Calculated properties

Formula  Symmetry  Case  Method  Remark  Result
gaseous Zr(allyl)Cl3  -  name: (allyl)trichlorozirconium  binary-encounter-Bethe (BEB) theory on G0W0 levels//ωB97X-D3(BJ)  not checked against measurements  electron-impact ionization rate constant (Maxwellian EEDF, Te = 2 eV) 5.3e-16 m³/s; electron-impact ionization rate constant (Maxwellian EEDF, Te = 3 eV) 4.6e-15 m³/s; electron-impact ionization rate constant (Maxwellian EEDF, Te = 5 eV) 3.1e-14 m³/s; electron-impact ionization rate constant (Maxwellian EEDF, Te = 10 eV) 1.6e-13 m³/s
tetragonal ZrSiO4  I4_1/amd  iridium-on-silicon substitution (Ir_Si), with the pure elements as reservoirs  rev-vdW-DF2 with HSE06 band edges  not converged with the cell's size; not checked against measurements  formation energy (EF = Eg/2) 10.00 eV; favored charge state for the Fermi level at the gap center 0.00 e
wurtzite GaN  P63mc  Ca on Ga's site next to Mg on Ga's site, charge 0, spin 1, about C1 symmetry, nucleus: Mg with 4 N at 2.00 to 2.09 Å, part of the defect, 2.09 Å from the atom with the most spin  PBEsol on HSE06 geometries  the isotropic part lacks core polarization  isotropic part of the ²⁵Mg hyperfine tensor 1.67 MHz; ²⁵Mg axial hyperfine parameter b (A∥ = a + 2b) -0.13 MHz
amorphous In-Zn mixed oxide with a molar In-to-Zn ratio of 5:1  -  O atom (bonded to 4 In; 2.90 Å from the defect) at interstitial H (charge -1; as H on metal; nearest metals In at 1.9 Å, In at 1.9 Å, In at 3.1 Å, In at 3.3 Å and Zn at 3.4 Å)  LAK on r2SCAN geometries  such values missed their lab check; a learned potential made the glass; usually not the lowest form at this charge  C_Q(¹⁷O) 1.90 MHz
Pd diffusion along the Σ7 (21-30)[0001] symmetric tilt grain boundary in hcp Ru  -  -  PBEsol  the same calculation in r2SCAN missed its lab check  activation energy for migration of the Pd–vacancy pair on Ru sites along [0001] 1.95 eV; activation energy for migration of the Pd–vacancy pair on Ru sites along [4-510] 2.88 eV; migration activation energy Em of interstitial(cy) Pd parallel to [0001] 2.00 eV
hexagonal BN  -  magnesium-on-boron substitution neighboring a magnesium-on-boron substitution (Mg_B–Mg_B), at the measured lattice, charge -1, spin 1/2, about C1 symmetry, nucleus: N with 2 B at 1.40 to 1.41 Å and 1 Mg at 1.97 Å, 2.66 Å from the atom with the most spin  PBEsol on HSE06 geometries  this charge is never the stable one  ¹⁴N Fermi contact hyperfine constant 18.7 MHz; ¹⁴N dipolar HFCC A_dip (A∥ = A_iso + 2A_dip) 5.90 MHz; e²Qq/h (¹⁴N) -2.04 MHz; N↑ − N↓ in the atom's Voronoi cell 0.112 electrons
amorphous In-Ga mixed oxide with a molar In-to-Ga ratio of 3:1  -  O atom (bonded to 4 In; 3.89 Å from the defect) at an O vacancy (charge +2; the missing O was bonded to 3 In and 1 Ga; nearest metals In at 2.2 Å, Ga at 2.2 Å, In at 2.3 Å, In at 2.5 Å and In at 3.3 Å)  HSE06 on r2SCAN geometries  such values missed their lab check; a learned potential made the glass; the structure isn't a minimum in HSE06  C_Q(¹⁷O) -1.58 MHz
low-density amorphous InGaZnO4 (5.24 g/cm³)  -  O vacancy holding one H (charge 0; as H on metal; the missing O was bonded to 2 Ga and 1 Zn; nearest metals Ga at 2.1 Å, Ga at 2.5 Å, Zn at 2.7 Å, Ga at 3.4 Å and In at 3.4 Å)  r2SCAN  not checked against measurements; a learned potential made the glass; this form is never the stable one in HSE06  RMS field spread σB of the whole In, Ga and H EPR hyperfine pattern about its center of gravity 134.3 mT; RMS field spread σB of the whole In, Ga and H EPR hyperfine pattern about its center of gravity (largest single-nucleus contribution excluded) 13.2 mT; unpaired-spin participation ratio relative to the cell size (about 170 atoms) 0.021
hydroxylated (101) face of α-cristobalite SiO2 with 4.9 OH nm⁻² present as single silanols  -  band of the antisymmetric Si-O stretch of O bonded to two Si (one mode per cell) at the reacting site before the step O-SiMe3* + GaMe3 → O-GaMe2* + SiMe4 (earlier: SiMe3(NMe2) binds at O-H and loses NMe2 as HNMe2), 1.6 nm² cell  rev-vdW-DF2  such values missed their lab check in r2SCAN+rVV10  band position (harmonic approximation) 1042 cm^-1
a free-standing (100) film of 6 cation layers cut from body-centred tetragonal (P42/mnm) AlN  -  indexed on a 5.3 × 5.3 × 3.1 Å cell, 2×1 cell, with 2 HF taken up on each face per 33 Å² cell  one-shot HSE06 on r2SCAN+rVV10 orbitals and geometries  not checked against measurements; sensitive to the arrangement of H  ionisation potential shift relative to the clean slab (measured from the bulk valence band maximum, averaged over the two faces) 2.31 eV
interstitial hydrogen in amorphous indium silicon zinc oxide (In:Si:Zn = 3:1:2)  -  Fermi level at the conduction band minimum, against ½H2  r2SCAN  a learned potential made the glass; not checked against measurements; some of its traps are shallow in r2SCAN, and may ionise in a larger cell  SD of E_form over sites (charge state -1) 0.47 eV
a Si dangling bond (backed by three N) with added SH near the interface of Si3N4 on the polar faces of GaN  -  1.0 Å into the amorphous Si3N4 from interface 2, the N face, (000-1), of GaN against Si3N4  HSE06  one site in one model; a metastable level; the glass itself may hold the carrier; a lower structure may be missing; the passivant also bonds to other atoms; a nearby site is lower; a lower state of another sort isn't counted; this method missed its lab check  ε(+1/0) − E_VBM, GaN 0.68 eV
reaction Al(CH3CH(CH2)CH3)3* → Al(CH3CH(CH2)CH3)2* + CH3CH(CH2)CH3* on Al-terminated RuAl(100) precovered with 1.9 tmm per nm²  -  1.61 nm² cell, tmm: trimethylenemethane  harmonic transition-state theory on optB88-vdW//rev-vdW-DF2  the same calculation in rev-vdW-DF2 missed its lab check on clean surfaces' barriers; any barrier to entering the layer is left out; may be too fast, as any rise to the separated fragments isn't counted  common logarithm of the reaction probability per surface collision from the gas phase at 300 °C, layer blocking not included -3.5
V_Si(H)_4 complex in the near-interface region of Si3N4 on Si(001)  -  1.2 Å into the Si from interface 1  r2SCAN  one site in one model; includes a wider rearrangement of the stack; the carrier is trapped on other atoms nearby; not checked against measurements  energy released on binding 4 free H atoms, EF at mid-gap of Si 11.28 eV; Eb relative to 4 isolated H atoms (Eb > 0 if bound), EF at the conduction band minimum of Si 10.90 eV
m-HfO2  -  nitrogen-on-oxygen substitution neighboring a titanium-on-hafnium substitution (N_O–Ti_Hf), charge +2, spin 1/2, on the O site with 3 Hf at a mean 2.08 Å, about C1 symmetry, nucleus: O with 3 Hf at 2.04 to 2.12 Å, 2.8 Å from the atom with the most spin  DD-PBE0 on HSE06 geometries  -  Fermi contact hyperfine coupling a_iso of ¹⁷O -5.38 MHz; ¹⁷O anisotropic hfi parameter (A∥ − a)/2 -3.07 MHz; ¹⁷O quadrupolar coupling constant CQ -0.86 MHz; N↑ − N↓ in the atom's Voronoi cell 0.017 electrons
orthorhombic iridium silicide IrSi  Pnma  cobalt diffusing by the vacancy mechanism, on Ir's site, paired with a vacancy of Ir, axes b < a < c  PBEsol on r2SCAN geometries  not checked against measurements  solute–vacancy binding energy (positive = attractive) 0.04 eV
Si dangling bond with mixed Ge/O/Si backbonding near the interface of a HfO2/SiO2 stack on Si0.75Ge0.25(001) pseudomorphic to Si  -  0.6 Å into the Si0.75Ge0.25 from interface 1, the upper (001) face of Si0.75Ge0.25 against SiO2, total charge 0, reaction: Si-H + H2S → Si-SH + H2  HSE06  one path at one site in one model; an end point may not be fully relaxed; not checked against measurements  transition state (TS) energy with the non-interacting neutral passivated defect and H2S gas molecule as the reference 2.78 eV
amorphous Ga-Zn mixed oxide with a molar Ga-to-Zn ratio of 1:2  -  O atom (bonded to 1 Ga and 3 Zn; 3.66 Å from the defect) at interstitial H (charge +1; as a hydroxyl; nearest metals Zn at 2.2 Å, Ga at 2.5 Å, Zn at 2.5 Å, Zn at 2.9 Å and Ga at 3.0 Å)  HSE06 on r2SCAN geometries  such values missed their lab check; a learned potential made the glass; the sign means little, as η is near 1  C_Q(¹⁷O) -3.75 MHz
cubic AlAs  -  aluminum-site vacancy (V_Al), net spin 2 μB at charge +1 and 3 μB at charge 0, in a metastable form at charge +1  DD-r2SCAN + one-dimensional multiphonon theory with HSE06 coupling  the same atoms are lower as another defect; may be a broken-symmetry spin state; the spin is unsure; such values missed their lab check badly, and real capture can be far faster  σp (direct multiphonon, 300 K, q = 0) 1.8e-14 cm²
Ru substituting for Cu at the coincidence interface of Al-terminated θ-CuAl2(001) with TiN(001)  -  one solute atom per 0.72 nm², matched at 1:4 surface cells, rotated by 0°, TiN strained by 0.3% and 0.3%  RPBE  not checked against measurements; an idealized interface, with no sites tried inside the TiN  segregation energy at the most stable site, relative to a substitutional site in bulk CuAl2 (negative = favorable segregation) -0.75 eV
diamond cubic Si  Fd-3m  Bi on Si's site next to Te on Si's site, net spin 0 μB at charge +1 and 1 μB at charge 0  HSE06  it has rearranged away from the named sites; depends on the cell's size; such barriers missed their lab check, and real ones can be far lower  Marcus barrier for electron capture in charge state +1 0.02 eV
TaSi2(10-12) surface reaction TaBr5* → TaBr4* + Br* (Si-terminated slab, 11.8 at./nm² of preadsorbed Si)  -  1.53 nm² cell  r2SCAN+rVV10//rev-vdW-DF2  the same calculation in rev-vdW-DF2 missed its lab check on clean surfaces' barriers; the clean surface was searched harder than the layer  transition-state energy relative to that on the clean surface, both referenced to the gas phase 0.44 eV
individual hydrogen atom on otherwise adsorbate-free NiSi(010) (Pnma indexing, smallest lattice constant b)  -  -  r2SCAN+rVV10  this method missed its lab check on barriers; probably depends on the cell's size; the thin slab distorts; the surface is metastable, as it has a lower form  Ea for hopping along the fast-diffusion direction 0.734 eV; adatom migration barrier for hopping in the second most favorable direction 0.763 eV
Zr(OH)3-OSi(OH)3 + HF2⁻ reaction in water (Zr–O bond breaking, Zr silicate cluster model)  -  3 further explicit waters, etchant at 1 mol/L, a path on which the metal first binds the new group  LC-ωPBE-D3(BJ)/SMD//B3LYP-D4  this method missed its lab check; includes the metal's uptake of water; the metal may hold too few waters; forms with a further bridge, which can be much lower, were left out  activation free energy from the separated reactants to the first transition state (Zr–F bond formation) at 25 °C -12.9 kJ/mol